Within HSE06 ΔSCF on r2SCAN geometries, an O atom (of a hydroxyl; neighbours Ga at 1.88 Å (which has 4 O), Zn at 2.17 Å (4 O); H at 0.972 Å; 0.97 Å from the defect) at interstitial H (charge +1; as a hydroxyl; nearest metals Ga at 2.4 Å, Zn at 2.7 Å, Zn at 2.9 Å, Zn at 2.9 Å and Ga at 3.1 Å) in low-density amorphous InGaZnO4 (5.24 g/cm³) (remark: a learned potential made the glass; without the cell's charged background, about 0.2 eV higher per unit of positive charge) is found to have an O 1s core-level shift (CLS) from the mean O binding energy in the pristine film of 1.80 eV.
the gas-phase reaction Ti(NMe2)3(SMe) → Ti(NMe2)3 + SMe was studied in a collision-limit estimate on r2SCAN-D4//PBE0-D3(BJ) (remark: not checked against measurements), where its log10 of an upper bound on the high-pressure rate constant in s⁻¹ at 200 °C equals -18.6, its log10 of an upper bound on the high-pressure rate constant in s⁻¹ at 300 °C equals -12.1 and its log10 of an upper bound on the high-pressure rate constant in s⁻¹ at 400 °C equals -7.5.